crystal	space group	case	method	hole mass (harmonic mean over directions) [m_e]	energy relative to the unstrained cell [meV/atom]	mean in-plane stress, positive in tension [GPa]
LiNbS3	R3c	(0001)-plane biaxial strain: -3%	DFT (r2SCAN)	0.676	10.99	-3.109